Computed values

Formula, Symmetry, Case, Functional, Remark, Defect formation energy [eV]
SnPt4Se10, P-3m1, "neutral Se vacancy defect (Vac_Se) (site 4 of 5), 45-atom supercell, referenced to the pure elements", rev-vdW-DF2, doubtful: it includes the strain energy of another functional's geometry, 2.0
Si5C, P-4m2, "neutral Si vacancy defect (Vac_Si) (site 3 of 6), supercell size: 48 atoms, chemical potential limit: C-rich", r2SCAN, doubtful, 2.6
SrCu2GeS4, P3221, "neutral S vacancy defect (Vac_S) (site 2 of 2), 24-atom supercell, referenced to the pure elements", SevenNet-l3i5 (machine-learned potential), -, 1.8
InGa6P3Sb4, Cm, "neutral Ga-on-Sb antisite (Ga_Sb) (site 3 of 4), 42-atom supercell, referenced to the pure elements", SCAN, doubtful: it includes the strain energy of another functional's geometry, 0.9
Ca3ZnAl3Ge2, P-62m, "neutral Al-on-Ge antisite, 27-atom cell, from the pure elements", MACE-MPA-0 (machine-learned potential), -, 1.0
CaHe2ZrF6, Fm-3m, "neutral Zr vacancy defect (Vac_Zr), 40-atom supercell, referenced to the pure elements", r2SCAN+D3(BJ)-ATM, doubtful: the cell's symmetry or starting geometry may have kept it from a lower structure, 26.0
Mo2Ru3Si3Ge2, P2/m, "neutral Si vacancy defect (Vac_Si) (next to 2 Ge, 4 Mo, 4 Ru and 4 Si), 30-atom supercell, referenced to the pure elements", HSE06, doubtful: it includes the strain energy of another functional's geometry, 1.9
WTi7Si5Ge3, Pm, "neutral Ti vacancy (site 3 of 7), 32-atom cell, from the pure elements", r2SCAN, doubtful: it includes the strain energy of another functional's geometry, 1.9